Computed values

BEEF-vdW run on PS2Sc4 [Cmcm] (remark: doubtful: it includes the strain energy of another functional's geometry) finished: ΔEf = -1.52 eV per atom
PBEsol run on Ge6Nb2Ta [C222] (remark: without LO-TO splitting) finished: highest optical phonon frequency at Γ = 266 cm-1
r2SCAN run on TiPt [P4/mmm], neutral Pt vacancy, 32-atom cell, Ti-rich finished: ΔEf = 1.47 eV
PBEsol run on Al3NbPd2 (101) surface [P4/mmm], slab thickness = 8.5 Å finished: E_surf = 1.98 J/m^2
r2SCAN run on EuF7Sn (100) surface [P21], slab thickness = 11.8 Å finished: ionization potential (IP) = 8.82 eV
HSEsol run on Na4Ag2SbBi [Amm2] finished: theoretical bandgap = 0.95 eV
HSE06 run on Al3InP3Sb [R3m], neutral indium vacancy (V_In), simulation box of 32 atoms (remark: doubtful: the moment doesn't fit the electron count, so bands are partly filled on this k-mesh) finished: theoretical widest band gap in the vicinity of the Fermi level = 0.789 eV, theoretical energy gap between occupied and unoccupied states = 0.000 eV, total spin magnetic moment of the cell = 2 μ_B, maximum spin magnetic moment on a single atom = 0.246 μ_B
B1WC run on Al6GaN8Y [P-42m], neutral copper interstitial (Cu_i), simulation box of 32 atoms (remark: doubtful) finished: total spin magnetic moment of the cell = 0.000 μ_B, maximum spin magnetic moment on a single atom = 0.000 μ_B
AM05 run on GeNaP [P3m1] finished: theoretical widest band gap in the vicinity of the Fermi level = 0.534 eV, theoretical energy gap between occupied and unoccupied states = 0.534 eV
AM05 run on Cd5ZnS4Te2 [P3m1], P substituting for Te (site 2 of 2), 1 in 8 (remark: doubtful: the moment doesn't fit the electron count, so bands are partly filled on this k-mesh) finished: total spin magnetic moment of the cell = 0.555 μ_B, maximum spin magnetic moment on a single atom = 0.135 μ_B
PBEsol run on AlGeO3 [P-31m], (10-10) surface, 12.6 Å film finished: theoretical minimum vertical band gap = 3.010 eV
rev-vdW-DF2 run on Mo6TaW5 [Immm], neutral molybdenum vacancy (V_Mo) (next to 2 Ta and 6 W), 24-atom cell, chemical potentials of the pure elements (remark: doubtful: it includes the strain energy of another functional's geometry) finished: ΔEf = 3.53 eV
r2SCAN run on Au8Sn (001) surface [I4/mmm], slab thickness = 6.1 Å finished: density of states within about 0.2 eV of the Fermi energy = 0.266 states/eV per atom
HSE06 run on Ba2Cd2Sb3 [C2/m], neutral Ba vacancy (6-fold site), 28-atom cell, from the pure elements (remark: doubtful: it includes the strain energy of another functional's geometry) finished: ΔEf = 4.17 eV
r2SCAN run on CoNi2Si3V3 (11-20) surface [P3m1], slab thickness = 3.7 Å (remark: doubtful) finished: density of states within about 0.2 eV of the Fermi energy = 0.619 states/eV per atom, spin polarization near the Fermi level = 24.29 %, maximum spin magnetic moment on a single atom = 2.062 μ_B
LDA run on Au5Ti3 [P4/mmm], niobium atom occupying a titanium lattice site (Nb_Ti) (next to 10 Au), Nb doping level: 16.7% finished: density of states within about 0.4 eV of the Fermi energy = 0.950 states/eV per atom, total spin magnetic moment of the cell = 0.001 μ_B, maximum spin magnetic moment on a single atom = 0.000 μ_B
r2SCAN run on SSc4Te5 (010) surface [C2/m], slab thickness = 7.8 Å finished: E_surf = 0.53 J/m^2
PBEsol run on Al2GaY8 [P-1], neutral antisite gallium on the aluminum sublattice (Ga_Al), 33-atom cell, chemical potentials of the pure elements (remark: doubtful: it relaxed to a cell whose proportions differ from the given one's by over 8%) finished: ΔEf = -0.47 eV
r2SCAN+D3(BJ) run on Hf4S3Se7Sn [P3m1], phosphorus atom occupying a selenium lattice site (P_Se) (site 1 of 7), P doping level: 4.76% finished: lattice constant a = 3.723 Å, lattice parameter c = 30.30 Å, mean dopant-site bond length (CN = 3) = 2.537 Å, per-atom volume change ΔV/V0 = -1.153 %
MACE-MPA-0 (machine-learned potential) run on Co4Cu [R-3m] finished: volume per atom = 11.1 A^3/atom
HSE06 run on AlIn3P2Sb2 [Pm], cadmium atom occupying an indium lattice site (Cd_In) (site 3 of 3), 1 out of 12 (remark: doubtful: it includes the strain energy of another functional's geometry) finished: substitution energy E_sub = 0.56 eV
PBEsol run on Cu2CdO4 [I41/a], S substituting for O, 1 in 16 finished: theoretical widest band gap in the vicinity of the Fermi level = 0.204 eV, theoretical energy gap between occupied and unoccupied states = 0.204 eV
BEEF-vdW run on CuGaMn (10-10) surface [P63/mmc], slab thickness = 10.6 Å finished: density of states within about 0.2 eV of the Fermi energy = 0.656 states/eV per atom, spin polarization near the Fermi level = -44.33 %, maximum spin magnetic moment on a single atom = 3.468 μ_B
HSE06+D3(BJ) run on GeS2 [P42/nmc] finished: theoretical widest band gap in the vicinity of the Fermi level = 2.365 eV, theoretical energy gap between occupied and unoccupied states = 2.365 eV [experiment: GeS2 (amorphous, glass): optical gap = 3.2 eV (approximate)]